According to r²SCAN + Boltzmann transport with a constant relaxation time, Ag3O in P-31m, trigonal (r2SCAN-relaxed structure) (remark: this method missed its lab check on Hall coefficients for a constant mean free path; it has a gap, or nearly one, in some functional, so may be no metal; a component's sign depends on the scattering that is assumed) has an ordinary weak-field Hall coefficient at 295 K (negative if electron-like) (field along a) of -55.6 ×10⁻¹⁰ m³/C, an ordinary weak-field Hall coefficient at 295 K (negative if electron-like) (field along c) of -13.2 ×10⁻¹⁰ m³/C and an ordinary weak-field Hall coefficient at 295 K (negative if electron-like) (averaged over directions) of -41.5 ×10⁻¹⁰ m³/C.
According to LAK + Boltzmann transport with a constant mean free path, Ti3Ni4 in R-3, rhombohedral (r2SCAN-relaxed structure) (remark: the same calculation in r2SCAN missed its lab check) has an ordinary weak-field Hall coefficient at 295 K (negative if electron-like) (field along a) of 2.38 ×10⁻¹⁰ m³/C, an ordinary weak-field Hall coefficient at 295 K (negative if electron-like) (field along c) of 1.65 ×10⁻¹⁰ m³/C and an ordinary weak-field Hall coefficient at 295 K (negative if electron-like) (averaged over directions) of 2.13 ×10⁻¹⁰ m³/C.
At the HSE06 + Boltzmann transport with a constant mean free path level, ScAu4 in I4/m, tetragonal (r2SCAN-relaxed structure) (remark: the same calculation in r2SCAN missed its lab check; a component's sign depends on the scattering that is assumed) shows an ordinary weak-field Hall coefficient at 295 K (negative if electron-like) (field along a) of 3.82 ×10⁻¹⁰ m³/C, an ordinary weak-field Hall coefficient at 295 K (negative if electron-like) (field along c) of -0.066 ×10⁻¹⁰ m³/C and an ordinary weak-field Hall coefficient at 295 K (negative if electron-like) (averaged over directions) of 2.52 ×10⁻¹⁰ m³/C.
At the PBEsol + Boltzmann transport with a constant relaxation time level, ordered Mg0.625Hg0.375 in P63/mcm, hexagonal (r2SCAN-relaxed structure) (remark: the same calculation in r2SCAN missed its lab check on Hall coefficients for a constant mean free path) shows an ordinary weak-field Hall coefficient at 295 K (negative if electron-like) (field along a) of 4.50 ×10⁻¹⁰ m³/C, an ordinary weak-field Hall coefficient at 295 K (negative if electron-like) (field along c) of 4.65 ×10⁻¹⁰ m³/C and an ordinary weak-field Hall coefficient at 295 K (negative if electron-like) (averaged over directions) of 4.55 ×10⁻¹⁰ m³/C.